## gas-phase reaction Sr(NH2)2 → Sr(NH2) + NH2
PBE0-D3(BJ) results
initial-state Sr-N bond length for the ligand that is lost: 2.286 angstrom
total bond order to the leaving ligand (Wiberg-Mayer analysis): 0.42
relaxed force constant of the bond that breaks: 159 N/m
q_Bader(leaving ligand) in the reactant: -0.80 e
electronic dissociation energy to frozen fragments: 299 kJ/mol